DFT results

formula & space group & theory & remark & net magnetic moment μ [Bohr magnetons per atom] & experimental value \\
\hline
tetragonal As$_2$BaMn$_2$ & I4/mmm & BLYP & in its own antiferromagnetic order & 0.00 & - \\
hexagonal Ge$_3$Zr$_5$ & P6$_3$/mcm & vdW-DF2 & - & 0.00 & - \\
orthorhombic Ba$_4$O$_{10}$Ru$_3$ & Cmce & r2SCAN0 & - & 0.00 & - \\
Heusler Rh2MnGe & Fm-3m & DFT (LDA) & in its own antiferromagnetic order & 0.00 & saturation moment per atom 1.16 μB (L2_1 Heusler) \\
monoclinic MnO$_3$Si & P2$_1$/c & PBE+D3 & D3 may have made this false; in its own antiferromagnetic order & 0.00 & - \\
tetragonal Mo$_2$N & - & r2SCAN0 & - & 0.00 & - \\
hexagonal GaTi$_2$ & P6$_3$/mmc & B3LYP & - & 0.32 & - \\
hauerite (MnS$_2$) & Pa$\bar{3}$ & rVV10 & - & 0.33 & - \\
A15 V3Ge & Pm-3n & HSE06+D3 & - & 0.28 & - \\
orthorhombic GdPd & Cmcm & DFT (LDA) & in its own antiferromagnetic order & 0.00 & - \\
Heusler Co$_2$MnSn & - & rev-vdW-DF2 & - & 1.26 & saturation moment per atom 1.27 μB \\
thiospinel CuRh$_2$S$_4$ & - & BEEF-vdW & - & 0.00 & - \\